* CaZn2TeO6 in #146: r²SCAN (remark: signs depend on the cell's orientation) optical-phonon contribution to the Pockels tensor element r33 2.48 pm/V, optical-phonon contribution to the Pockels tensor element r13 1.48 pm/V, optical-phonon contribution to the Pockels tensor element r51 0.67 pm/V, optical-phonon contribution to the Pockels tensor element r11 -0.35 pm/V, optical-phonon contribution to the Pockels tensor element r22 -0.36 pm/V, optical-phonon contribution to the Pockels tensor element r41 -0.24 pm/V
* ordered InAs0.75P0.25 in #25: r²SCAN+rVV10 and r²SCAN largest thickness-shear coupling k² 0.1 %, largest thin-film piezoelectric coefficient e_31,f 0.06 C/m², energy harvesting figure of merit in the optimum orientation 0 GPa